- wurtzite GaN (P63mc), As on N's site next to Fe on Ga's site, charge 0, spin 5/2, about C3v symmetry, nucleus: Ga with 4 N at 1.94 to 1.97 Å, 4.71 Å from the atom with the most spin: hybrid DFT (HSE06) (remark: the isotropic part lacks core polarization) A_iso(⁶⁹Ga) 3.58 MHz, axial hyperfine coupling constant b of ⁶⁹Ga (with A∥ = a + 2b) 0.56 MHz
- zinc blende gallium(III) arsenide (F-43m, no. 216), substitutional nitrogen on the arsenic site complexed with substitutional tin on the gallium site (N_As–Sn_Ga), charge 0, spin 1/2, about C3v symmetry, nucleus: Ga with 4 As at 2.46 Å, 10.39 Å from the atom with the most spin, mean of 3 alike: DD-PBE0 on HSE06 geometries (remark: a mean over unlike nuclei or directions; the isotropic part lacks core polarization) A_iso(⁶⁹Ga) 43.3 MHz, axial hyperfine coupling constant b of ⁶⁹Ga (with A∥ = a + 2b) 1.19 MHz
- β-gallium(III) oxide (C2/m, no. 12), gallium-site vacancy (V_Ga), charge +1, spin 1, on the Ga site with 4 O at a mean 1.84 Å, about C1 symmetry, nucleus: Ga with 6 O at 1.91 to 2.17 Å, 8.55 Å from the atom with the most spin: PBEsol on HSE06 geometries (remark: a lower, rearranged state exists; the state is in doubt; the isotropic part lacks core polarization) A_iso(⁶⁹Ga) -10.3 MHz, axial hyperfine coupling constant b of ⁶⁹Ga (with A∥ = a + 2b) 0.77 MHz
- 3C-gallium(III) phosphide, substitutional cadmium on the gallium site complexed with hydrogen in an interstitial position (Cd_Ga–H_i), charge -1, spin 1/2, about C3v symmetry, nucleus: Ga with 4 P at 2.34 to 2.36 Å, 4.89 Å from the atom with the most spin, mean of 3 alike: PBEsol on HSE06 geometries (remark: this charge is never the stable one; the isotropic part lacks core polarization) A_iso(⁶⁹Ga) 45.8 MHz, axial hyperfine coupling constant b of ⁶⁹Ga (with A∥ = a + 2b) 0.78 MHz